First-principles data

Within PBE0@PBE, the (0001) facet of phenacite-type Ge3N4 (4.6 Å thick layer) is found to have an electron affinity of 5.10 eV.
Within DFT-LDA, the (11-20) surface of MgCdZn3S5 [R3m] (3.8 Å film) is found to have an electron affinity of 3.80 eV.
Within HSE06@PBE, the (10-10) facet of hexagonal InGaO3 [P63/mmc] (11.4 Å thick layer) is found to have an electron affinity of 4.43 eV.
An ultrathin sheet of MgP2SnS6 [C2] (2-layer stack) was studied in rev-vdW-DF2, where its electron affinity equals 4.09 eV.
Within PBE+D3(BJ), the (100) facet of In2NAs [Pmn21] (3.9 Å thick layer) is found to have an electron affinity of 3.60 eV.
The (11-20) facet of Al2NP [R3m] (10.3 Å thick layer) was studied in GGA-PBEsol, where its electron affinity equals 4.16 eV.
The (001) facet of ordered Ge0.5Si0.5O2 [P-421m] (11.1 Å thick layer) was studied in PW91, where its electron affinity equals 5.19 eV.
The (0001) surface of corundum-type In2O3 [R-3c] (9.7 Å film) was studied in DFT-LDA, where its electron affinity equals 5.65 eV. In the lab, In2O3 (Ia-3) shows an electron affinity of 4.5 eV.
Within PBE+D3(BJ), the (11-20) surface of Ca2Cl3Br [P-6m2] (9.4 Å film) is found to have an electron affinity of 1.88 eV.
Within DFT-LDA, the (100) facet of SnCd2Te3 [I4/mmm] (4.4 Å thick layer) is found to have an electron affinity of 4.31 eV.
The (010) facet of Pb6SeS5 [C2/m] (19.2 Å thick layer) was studied in optB88-vdW, where its electron affinity equals 4.18 eV.
An ultrathin sheet of ordered Sb2S2.5Se0.5 [Cm] (1-layer-thick film) was studied in HSE06@PBE (remark: doubtful), where its electron affinity equals 4.65 eV.
The (10-10) facet of ordered Mg0.5Zn0.5O [R-3m] (3.5 Å thick layer) was studied in PBEsol+D3, where its electron affinity equals 3.73 eV.
Within PBE+D3, a (10-10) surface slab of ZnTe (thickness of about 11 Å, with substitution of the outermost Te by O) is found to have an electron affinity of 4.58 eV.
Within DFT-LDA, an ultrathin sheet of VF4 [P21/c] (1-layer-thick film) is found to have an electron affinity of 7.33 eV.
The (11-20) facet of ordered Ga0.5Al0.5N [P3m1] (9.4 Å thick layer) was studied in GGA-PBEsol, where its electron affinity equals 3.54 eV.